Calculated properties

According to r2SCAN+rVV10 + SOC, OH on S's site in free-standing monolayer PdS2 (pentagonal) (remark: such values missed their lab check) has a (0/+1) donor level above the valence band of -0.22 eV, a donor ionization energy (0/+1) of 1.64 eV, an ε(+1/0) vs. vacuum of -5.97 eV, an acceptor ionization energy (-1/0) of 0.92 eV, a (-1/0) acceptor level below the conduction band of 0.49 eV and an ε(0/-1) vs. vacuum of -4.82 eV.
At the binary-encounter-Bethe (BEB) theory on G0W0 levels//ωB97X-D3(BJ) level, gaseous Rh(OMe)3 (name: trimethoxorhodium) (remark: not checked against measurements) shows a total ionisation cross section σ_ion for 70 eV electrons of 20.9 Å², a total ionisation cross section σ_ion for 100 eV electrons of 20.9 Å², a total ionisation cross section σ_ion for 200 eV electrons of 17.2 Å², a total ionisation cross section σ_ion for 500 eV electrons of 10.5 Å² and a total ionisation cross section σ_ion for 1000 eV electrons of 6.44 Å².
According to r2SCAN+rVV10, the reaction Ti(CF3COO)* + CF3COOH(g) → Ti(CF3COO)2* + H* (on O) at a top Ti atom (originally bonded to 5 O) on bare anatase TiO2(101) surface (1.55 nm² surface cell) (remark: not checked against measurements; a state may be metastable) has a reaction energy of the ligand's uptake of -0.94 eV.
At the PBEsol ΔSCF on r2SCAN+rVV10 geometries level, a Ni atom (in C3NiO3; bonded to 3 C, and to 3 Ir of the surface) of the adsorbed product of the step Ni(CO)4 → Ni(CO)3* + CO* on clean Ir(111) (surface coverage 0.98 nm⁻²) (remark: its lab check passed, but had no case like this; its calibration, in a metal, may not carry over; the product may have lower forms; less sure for a transition metal in a compound) shows a Ni 2p3/2 core-level binding energy relative to EF (calibrated against one experimental peak) of 852.98 eV.
According to detailed balance with unit sticking on RPBE//rev-vdW-DF2, AlClI2 adsorbed on Al/Cu-terminated η2-CuAl(001) (axes b < c < a) (remark: the same calculation in rev-vdW-DF2 missed its lab check on binding energies) has a log10 k_des(200 °C) in s⁻¹ of 2.6, a log10 k_des(300 °C) in s⁻¹ of 5.1 and a log10 k_des(400 °C) in s⁻¹ of 6.8.
According to HISS + one-dimensional multiphonon theory with HSE06 coupling, the (Ni_i–In_Si) defect complex in c-silicon (spin-polarized, total moment 0 μB at charge state +1 and 1 μB at charge state 0) (remark: a lower electronic state was found; such values missed their lab check badly, and real capture can be far faster) has a hole-capture cross section of the 0 charge state at 300 K, direct multiphonon process of 1e-14 cm².
According to r2SCAN+rVV10//rev-vdW-DF2, the reaction CuI* → Cu* + I* on Al-terminated θ-CuAl2(001) precovered with 21.9 Cu per nm² (1.46 nm² cell) (remark: the same calculation in rev-vdW-DF2 missed its lab check on clean surfaces' barriers; the surface itself rearranges; the layer rearranges into a lower form than its reference; an adsorbed state may be short-lived; it may split as it lands; the layer has a lower arrangement that the search missed; the barrier may be far too high, as the path may not begin at the reactant's lowest pose; counts from the reactant's rearranged layer; the top may be too high, as its layer is in a higher form than the reactant's; the layer is metastable; the top lies below the separated reactants or products) has an Ea from the adsorbed reactant of 0.28 eV.
According to r²SCAN, TiB2 (space group P6/mmm) (AlB2-type structure, in shear on (10-10) along [-12-10], other stresses relaxed) (remark: not checked against measurements) has a critical engineering shear strain at the stress peak of 28 %.
At the r2SCAN on HSE06 geometries level, the Mn_Si defect in 3C-silicon carbide (space group F-43m, no. 216) (3C polytype, charge 0, spin 3/2, about Cs symmetry, nucleus: Mn with 4 C at 1.97 to 1.99 Å, part of the defect and with the most spin) (remark: transition-metal guests' couplings missed their lab check; the orbital term is left out, and may be large) shows an isotropic part of the manganese-55 hyperfine interaction of -32.2 MHz and an axial hyperfine constant b(⁵⁵Mn) (A∥ = A_iso + 2b) of 24.8 MHz.
According to r2SCAN on HSE06 geometries, Ga on Al's site next to a vacancy of Al in wurtzite AlN (space group P63mc) (charge -2, spin 1/2, about Cs symmetry, nucleus: N with 3 Al at 1.79 to 1.80 Å, 3.48 Å from the atom with the most spin, mean of 2 alike) (remark: in a test radical the isotropic part was over 25% off the all-electron value) has a ¹⁴N isotropic hyperfine coupling constant of 3.46 MHz and a ¹⁴N anisotropic hyperfine constant b (A∥ = a + 2b) of 2.28 MHz.
According to r2SCAN+rVV10, an Al atom (in C2H6Al; bonded to 2 C, and to 4 Cu of the surface) of the adsorbed product of the step AlMe3 → AlMe2* + Me* on clean Cu(100) (surface coverage 0.99 nm⁻²) (remark: the product may have lower forms) has a min. Al-C bond distance of 1.96 Å, a max. Al-C bond distance of 2.03 Å, a shortest adsorbate–surface Al–Cu distance of 2.51 Å, a largest Al(adsorbate)–Cu(surface) bond distance of 2.60 Å and a height above the topmost non-hydrogen atom of the adsorbate-free surface of 1.9 Å.
According to rev-vdW-DF2, an ordered monolayer of the alcohol C8H18O (R-OH → RO* + H*, R = octyl, H* on a surface anion) on bare GeO2(110) in the rutile structure (Γ = 2.8 molecules nm⁻², 1/cell) (remark: not checked against measurements; sensitive to the slab's thickness) has a reaction energy per molecule relative to the uncoated surface and gas-phase molecules (negative = favorable) of -2.10 eV and an area-normalized reaction energy with respect to the uncoated substrate and the vapor (negative values favorable) of -5.9 eV/nm².
According to DD-PBE0 on HSE06 geometries, the (O_i–Zr_Hf) defect complex in o-hafnia (space group Pca2_1, no. 29) (charge -1, spin 1/2, about C1 symmetry, nucleus: Hf with 7 O at 2.05 to 2.22 Å, 2.07 Å from the atom with the most spin) (remark: this charge is never the stable one; the electron may be partly the host's own) has a Voronoi atomic spin population ρ of -0.009 electrons.
At the PBE0-D3(BJ)/SMD//B3LYP-D4 level, the aqueous cleavage of the Si-Ge bond of SiF3-Ge(GeH3)3 (a cluster model of SiGe) by water (3 further explicit waters, in pure water, associative path) (remark: this method missed its lab check; the change with temperature is unreliable; ωB97M-V's barriers for Ge and SiGe are far above those from measured etch rates) shows a log10 k (Eyring, per bond, k in s⁻¹, 80 °C, pure water) of 1.0 and a log10 k (Eyring, per bond, k in s⁻¹, 160 °C, pure water) of 1.6.
According to HISS, P on Si's site with added H near the interface of nitrided SiO2 on the polar faces of 4H-SiC (3.3 Å into the 4H-SiC from interface 1, the Si face, (0001), of 4H-SiC against nitrided SiO2) (remark: one site in one model; the passivant doesn't stay bonded at the defect; its depth differs with its charge; not checked against measurements) has an E_bind relative to an isolated H atom (Fermi energy at the 4H-SiC VBM, positive for exothermic binding) of 1.80 eV.
At the RPBE//rev-vdW-DF2 level, cyclo[CH(SiI2)CHCHCHCH]* ⟶ cyclo[CH(SiI)CHCHCHCH]* + I* on Mo5Si3(110) with Si termination (remark: only an estimate, as no saddle converged) shows an Ea from the adsorbed reactant of 0.12 eV.
According to ωB97M-V/SMD//B3LYP-D4 with 12 explicit outer waters, the dissociation of [Zr(H3SiO4)(OH)(H2O)6]²⁺ into [Zr(H3SiO4)(OH)2(H2O)3]⁺, H⁺ and 2 H2O in water (ligand, in any protonation state: silicate) (remark: this method missed its lab check; the method's mean absolute error on like measurements is 1.6 log units) has a pKa (25 °C) of 3.9 and a ΔrG° at 25 °C of 22.1 kJ mol⁻¹.
At the optB86b-vdW level, an AbbA BccB-stacked parallel GaS bilayer (under 2 GPa of vertical compressive stress, atomic planes lettered upward, capitals mark anions) (remark: not checked against measurements) shows an interlayer spacing d (between the facing atomic planes) of 2.857 Å, an electrostatic potential step Δφ across the slab (vacuum above minus below) of -28.1 mV, an interlayer C-mode frequency (rigid-layer approximation) of 23.3 cm-1, a wavenumber of the rigid-layer breathing mode of 43.6 cm-1 and a difference in mean electrostatic potential at the atomic sites (upper layer minus lower) of -27.8 mV.
According to ωB97M-V/C-PCM//B3LYP-D4, the aqueous cleavage of the Si-H bond of SiH2(NH2)-H (a cluster model of hydrogen-rich nitride or polysilazane) by F⁻ (3 extra explicit H2O, [etchant] = 1 M, associative pathway) (remark: this method missed its lab check; the change with temperature is unreliable) has a per-bond log10 TST rate (rate in s⁻¹) for 1 M etchant at T = 80 °C of 2.1.
According to r²SCAN, oxygen grain-boundary diffusion along the CSL Σ5 (310)[001] symmetric tilt boundary in face-centred cubic silver (remark: this method missed its lab check) has a diffusion barrier of interstitial O along [001] of 0.32 eV and a diffusion barrier of interstitial O along [1-30] of 0.65 eV.
At the DD-PBE0 on HSE06 geometries level, the (Ti_Ga–Li_Ga) defect complex in monoclinic gallium(III) oxide (charge +2, spin 3/2, on the Ga site with 4 O at a mean 1.84 Å and the Ga site with 6 O at a mean 2.00 Å, about Cs symmetry, nucleus: Ga with 6 O at 1.93 to 2.06 Å, 4.4 Å from the atom with the most spin, mean of 2 alike) (remark: the ground state is unsure; the isotropic part lacks core polarization) shows a Fermi contact term for ⁶⁹Ga of -18.6 MHz and a ⁶⁹Ga anisotropic hyperfine parameter b (A∥ = a + 2b) of -0.20 MHz.
At the ωB97X-D3(BJ) level, TS(CoH(PF3)3 + NH3 → CoH2(NH2)(PF3)3, gas-phase oxidative addition) (quintet path) shows a breaking N–H bond length of 1.54 Å, a breaking-bond N-H MBO of 0.28, a d(Co–N) of the forming bond of 1.96 Å, a Co–N Mayer bond order (forming bond) of 0.69, a d(Co–H) of the forming bond of 2.13 Å and a Co–H Mayer bond order (forming bond) of 0.12.
According to HSE06 on r2SCAN+rVV10 geometries, a bilayer of BiTeI (I-Bi-Te from the bottom) on BiTeI (Te-Bi-I from the bottom) in AbC AcB stacking (bottom-up stacking notation, uppercase anions) (remark: not checked against measurements) has a VB maximum position w.r.t. the vacuum above the slab (at 0.24 of the Γ→K segment) of -5.936 eV, a layer 1 contribution to the VBM (layers counted from the bottom) of 50 %, a layer 2 contribution to the VBM (layers counted from the bottom) of 50 %, an E_CBM(Γ) − E_vac (top side) of -3.958 eV, a contribution of layer 1 from the bottom to the conduction band minimum of 50 % and a contribution of layer 2 from the bottom to the conduction band minimum of 50 %.
At the RPBE//rev-vdW-DF2 level, CH2OH on Ru(0001) with 1.3 hfac nm⁻² preadsorbed (1.59 nm² cell, hfac: hexafluoroacetylacetonate) (remark: the same calculation in rev-vdW-DF2 missed its lab check on clean surfaces) shows a formation energy E_f with respect to gaseous CH4, H2O and H2 of 1.49 eV.